DFT results

- diamond cubic Si, defect pair of a substitutional S atom and an interstitial N atom, charge 0, Cs symmetry, local vibrational mode: the highest of 3: DFT-r2SCAN (remark: a nearby empty level may soften the modes too much; may depend on the cell's size and k-points) harmonic wavenumber 1042 cm-1, harmonic wavenumber (¹⁵N in place of ¹⁴N at the defect's N) 1013 cm-1
- clean (001) surface of Si0.5Ge0.5, 2×1-reconstructed, band of the rock of CH3 bonded to Si (mixed with the wag of SiH2 bonded to C and Si; 2 modes per cell) at the reacting site after the step SiH3CH3(g) → SiH2CH3* + H* (at the two atoms of one dimer (bare Si and bare Si)), lateral cell size 2.5 nm²: rev-vdW-DF2 (remark: the product may have lower forms) harmonic wavenumber (intensity-weighted mean) 838 cm-1
- α-cristobalite SiO2(101) with 4.9 single silanols per nm², band of the Si-O stretch of O bonded to Hf and Si (mixed with the Hf-O stretch of O bonded to Hf and Si; motion of the slab's own bonds; one mode per cell) at the reacting site after the step O-HfCl3* + HCOOH → O-HfCl2(O2CH)* + HCl (earlier: HfCl4 binds at O-H and loses Cl as HCl), 1.6 nm² cell: r2SCAN+rVV10 (remark: such values missed their lab check in r2SCAN+rVV10; the product may have lower forms) harmonic wavenumber 1030 cm-1, harmonic wavenumber with D in place of H 1031 cm-1
- clean Si0.25Ge0.75(001)-2×1, band of the wag of PH2 bonded to Si (one mode per cell) at the reacting site after the step PH3(g) → PH2* + H* (at the two atoms of one dimer (bare Si and bare Si)), 2.5 nm² cell: r2SCAN+rVV10 (remark: the product may have lower forms) harmonic wavenumber 635 cm-1
- hydroxylated hexagonal La2O3(0001) surface with 10.0 OH/nm², band of the bend of OH bonded to Hf and two La (the highest in wavenumber of 3 such; one mode per cell) at the reacting site after the step O-H* + HfCl4 → O-HfCl3* + HCl, lateral cell size 1.2 nm²: DFT-PBEsol (remark: such values missed their lab check in r2SCAN+rVV10; one of several forms of this termination; the product may have lower forms) harmonic wavenumber 818 cm-1
- adsorbate-free Ir(111), gain peak (mostly the umbrella of CH3 bonded to C) in the infrared difference spectrum (after less before, reacting groups only, field normal to the surface, 20 cm-1 line width) of the step ZnEt2 → ZnEt* + Et*, lateral cell size 1.0 nm²: r2SCAN+rVV10 (remark: such values missed their lab check in r2SCAN+rVV10; noisy force constants; the product may have lower forms) harmonic wavenumber 1389 cm-1
- (0001) surface of β-Si3N4 bearing 6.0 NH2 and 6.0 NH per square nanometer, band of the twist of NH2 bonded to Hf and Si (mixed with the rock of NH2 bonded to Hf and Si; the lower in wavenumber of 2 such; one mode per cell) at the reacting site after the step N-H* + N-Hf(NH2)3* → (N)2Hf(NH2)2* + NH3 (earlier: HfCl4 binds at N-H and loses Cl as HCl, then NH3 replaces the grafted group's Cl with NH2, releasing HCl (three times)), lateral cell size 1.5 nm²: rev-vdW-DF2 (remark: such values missed their lab check in r2SCAN+rVV10; the product may have lower forms) harmonic wavenumber 873 cm-1
- Ru(0001)-(2×2)-O (hcp hollow, 1/4 ML), band of the rock of CH3 bonded to Al (mixed with the rock of CH3 bonded to Al and Ru; Al-C stretch of CH3 bonded to Al; the higher in wavenumber of 2 such; one mode per cell) at the reacting site after the step AlMe3 → AlMe2* + Me*, lateral cell size 1.0 nm²: rev-vdW-DF2 (remark: such values missed their lab check in r2SCAN+rVV10; the product may have lower forms) harmonic wavenumber 686 cm-1
- a-InGaZnO4 terminated by OH at an areal density of 6.9 nm⁻², band of the bend of OH bonded to Ga (one mode per cell) at the reacting site after the step O-H* + Si(OEt)4 → O-Si(OEt)3* + EtOH, lateral cell size 1.2 nm²: rev-vdW-DF2 (remark: such values missed their lab check in r2SCAN+rVV10; one small patch, and a learned potential made the glass; the product may have lower forms) harmonic wavenumber 985 cm-1
- wurtzite GaN (#186), Na incorporated on the Ga sublattice, charge +1, C3v symmetry, local vibrational mode: the highest of 3, 2-fold degenerate, in a phonon gap: RPBE at r2SCAN's lattice (remark: its lab check passed, but had no case like this; the ground state's spin is unsure) harmonic wavenumber 483 cm-1
- monoclinic HfO2 (#14), defect pair of Si incorporated on the Hf sublattice and Si incorporated on the Hf sublattice, charge +1, C1 symmetry, local vibrational mode: the highest of 2, mainly a stretch of O-Si: RPBE at r2SCAN's lattice (remark: its lab check passed, but had no case like this) harmonic wavenumber (96-site cell, one k-point) 919 cm-1
- cubic Sc2O3 (Ia-3), N on O's site next to a vacancy of Sc, charge +1, C1 symmetry, local vibrational mode: the highest of 2: PBEsol at r2SCAN's lattice (remark: its lab check passed, but had no case like this) harmonic wavenumber 1045 cm-1
- adsorbate-free Pt(111), band of the Hf-Cl stretch of Cl bonded to Hf (2 modes per cell) at the reacting site after the step HfCl4 → HfCl3* + Cl*, lateral cell size 1.1 nm²: DFT-PBEsol (remark: such values missed their lab check in r2SCAN+rVV10; the product may have lower forms) harmonic wavenumber (intensity-weighted mean) 362 cm-1
- 4H-SiC (P63mc), Sc on Si's site next to interstitial C, 4H polytype, charge 0, Cs symmetry, local vibrational mode: the only one, mainly a stretch of C-C: DFT-r2SCAN harmonic wavenumber 1674 cm-1, harmonic wavenumber (¹³C in place of ¹²C at the defect's C) 1639 cm-1, harmonic wavenumber (¹³C in place of ¹²C at a C 1.30 Å from the defect's C) 1645 cm-1
- OH-terminated α-Al2O3(0001) with 15.3 bridging OH nm⁻², band of the bend of CH bonded to two C and Ru (mixed with the C-C stretch of CH bonded to two C and Ru; the 3rd highest in wavenumber of 5 such; 3 modes per cell) at the reacting site after the step O-H* + Ru(EtCp)2 → O-Ru(EtCp)* + EtCpH, lateral cell size 1.4 nm²: DFT-PBEsol (remark: such values missed their lab check in r2SCAN+rVV10; the product may have lower forms) harmonic wavenumber (intensity-weighted mean) 999 cm-1
- (001) facet of monoclinic ZrO2 hydroxylated to 7.5 bridging OH sites per nm², band of the O-H stretch of OH bonded to two Zr (one mode per cell) at the reacting site after the step O-H* + HfCl4 → O-HfCl3* + HCl, lateral cell size 1.1 nm²: r2SCAN+rVV10 (remark: such values missed their lab check in r2SCAN+rVV10; the product may have lower forms) harmonic wavenumber 3812 cm-1, anharmonic wavenumber (Morse estimate) 3624 cm-1, harmonic wavenumber with D in place of H 2775 cm-1